{"formula": "gas-phase negative ion formation via e⁻ + IrF2Cl → IrFCl + F⁻", "xc": "CCSD(T)//ωB97X-D3(BJ)", "remark": "not checked against measurements", "0 K thermochemical limit for the reaction [eV]": -0.09}
{"formula": "the gas-phase dissociative ionization e⁻ + HfCl(NMe2) → HfCl + NMe2⁺ + 2 e⁻", "xc": "PBE0-D3(BJ)//ωB97X-D3(BJ)", "remark": "not checked against measurements; the spin-orbit correction may lower a closed shell slightly too much; a ground state's spin is unsure; the ion is taken intact, though it has a lower isomer", "0 K thermochemical limit for the reaction [eV]": 12.69}
{"formula": "gas-phase dissociative ionization e⁻ + SiMe(OEt)2 → Si(OEt)2 + CH3⁺ + 2 e⁻", "xc": "CCSD(T)//ωB97X-D3(BJ)", "remark": "not checked against measurements", "0 K thermochemical limit for the reaction [eV]": 11.48}
{"formula": "NH2⁺ + Nb(NH2)4 + 2e⁻ fragmentation channel of gas-phase Nb(NH2)5 under electron impact", "xc": "ωB97M-V//ωB97X-D3(BJ)", "remark": "not checked against measurements", "0 K thermochemical limit for the reaction [eV]": 13.80}
{"formula": "gas-phase dissociative electron attachment e⁻ + Hf(NMe2)(OH) → Hf(OH)⁻ + NMe2", "xc": "r2SCAN-D4//ωB97X-D3(BJ)", "remark": "not checked against measurements", "0 K thermochemical limit for the reaction [eV]": 3.44}
{"formula": "gas-phase dissociative electron attachment e⁻ + Te(iPr)F → Te(iPr)⁻ + F", "xc": "r2SCAN-D4//ωB97X-D3(BJ)", "remark": "not checked against measurements", "0 K thermochemical limit for the reaction [eV]": 1.86}
{"formula": "SCl2⁺ + Cl + 2e⁻ channel in electron ionization of gaseous SCl3", "xc": "B2GP-PLYP-D3(BJ)//ωB97X-D3(BJ)", "remark": "not checked against measurements", "0 K thermochemical limit for the reaction [eV]": 10.08}
{"formula": "GaBr2⁺ + Cl + 2e⁻ channel in electron ionization of gaseous GaClBr2", "xc": "r2SCAN-D4//ωB97X-D3(BJ)", "remark": "not checked against measurements", "0 K thermochemical limit for the reaction [eV]": 11.94}
{"formula": "the gas-phase dissociative ionization e⁻ + Ta(OH) → Ta⁺ + OH + 2 e⁻", "xc": "r2SCAN-D4//ωB97X-D3(BJ)", "remark": "not checked against measurements; an atom's spin-orbit lowering may be too small", "0 K thermochemical limit for the reaction [eV]": 12.01}
{"formula": "gas-phase dissociative electron attachment e⁻ + Mo(iPrCp)2H → Mo(iPrCp)H + iPrCp⁻", "xc": "r2SCAN-D4//ωB97X-D3(BJ)", "remark": "not checked against measurements; a ground state's spin is unsure", "0 K thermochemical limit for the reaction [eV]": 3.18}
{"formula": "gas-phase dissociative ionization e⁻ + InEt(hmds) → In(hmds) + C2H5⁺ + 2 e⁻", "case": "hmds: bis(trimethylsilyl)amido", "xc": "r2SCAN-D4//ωB97X-D3(BJ)", "remark": "not checked against measurements", "0 K thermochemical limit for the reaction [eV]": 8.78}
{"formula": "the gas-phase dissociative ionization e⁻ + Pd(PMe3) → Pd⁺ + PMe3 + 2 e⁻", "xc": "B2GP-PLYP-D3(BJ)//ωB97X-D3(BJ)", "remark": "not checked against measurements", "0 K thermochemical limit for the reaction [eV]": 10.55}
{"formula": "gas-phase dissociative ionization e⁻ + In(SiMe3)Cl2 → In(SiMe3)Cl + Cl⁺ + 2 e⁻", "xc": "B2GP-PLYP-D3(BJ)//ωB97X-D3(BJ)", "remark": "not checked against measurements", "0 K thermochemical limit for the reaction [eV]": 16.78}
{"formula": "gas-phase dissociative ionization e⁻ + GeH3(iBu) → GeH3 + iBu⁺ (rearranged) + 2 e⁻", "xc": "CCSD(T)//ωB97X-D3(BJ)", "remark": "not checked against measurements", "0 K thermochemical limit for the reaction [eV]": 9.83}
{"formula": "gas-phase dissociative ionization e⁻ + PCl2(NHtBu) → PCl(NHtBu) + Cl⁺ + 2 e⁻", "xc": "B2GP-PLYP-D3(BJ)//ωB97X-D3(BJ)", "remark": "not checked against measurements", "0 K thermochemical limit for the reaction [eV]": 16.28}
{"formula": "SiF2(NH2)⁺ + F + 2e⁻ channel in electron ionization of gaseous SiF3(NH2)", "xc": "PBE0-D3(BJ)//ωB97X-D3(BJ)", "remark": "not checked against measurements", "0 K thermochemical limit for the reaction [eV]": 14.40}
{"formula": "gas-phase negative ion formation via e⁻ + BHBr2 → BBr2 + H⁻", "xc": "ωB97M-V//ωB97X-D3(BJ)", "remark": "not checked against measurements", "0 K thermochemical limit for the reaction [eV]": 3.70}
{"formula": "formation of the RuH(PF3)2⁺/PF3⁻ ion pair in electron collisions with free RuH(PF3)3 molecules", "xc": "ωB97M-V//ωB97X-D3(BJ)", "remark": "not checked against measurements", "0 K thermochemical limit for the reaction [eV]": 9.08}
{"formula": "gas-phase dissociative electron attachment e⁻ + SnH2(vinyl) → SnH(vinyl)⁻ + H", "xc": "B2GP-PLYP-D3(BJ)//ωB97X-D3(BJ)", "remark": "not checked against measurements", "0 K thermochemical limit for the reaction [eV]": 0.78}
{"formula": "gas-phase reaction of Rh(OAc) with a free electron to produce Rh and the OAc⁻ anion", "xc": "r2SCAN-D4//ωB97X-D3(BJ)", "remark": "not checked against measurements; a ground state's spin is unsure; an atom's spin-orbit lowering may be too small", "0 K thermochemical limit for the reaction [eV]": 0.47}
{"formula": "gas-phase dissociative electron attachment e⁻ + Si(SiMe3)Cl3 → Si(SiMe3)Cl2 + Cl⁻", "xc": "PBE0-D3(BJ)//ωB97X-D3(BJ)", "remark": "not checked against measurements", "0 K thermochemical limit for the reaction [eV]": 1.00}
{"formula": "gas-phase dissociative ionization e⁻ + SnCl2(OMe2) → SnCl2 + Me2O⁺ + 2 e⁻", "xc": "PBE0-D3(BJ)//ωB97X-D3(BJ)", "remark": "not checked against measurements", "0 K thermochemical limit for the reaction [eV]": 10.29}
{"formula": "gas-phase dissociative electron attachment e⁻ + SiMe(NCO) → SiMe⁻ + NCO", "xc": "r2SCAN-D4//ωB97X-D3(BJ)", "remark": "not checked against measurements", "0 K thermochemical limit for the reaction [eV]": 3.69}
{"formula": "the gas-phase dissociative electron attachment e⁻ + LaCl3 → LaCl2 + Cl⁻", "xc": "ωB97M-V//ωB97X-D3(BJ)", "remark": "not checked against measurements", "0 K thermochemical limit for the reaction [eV]": 1.81}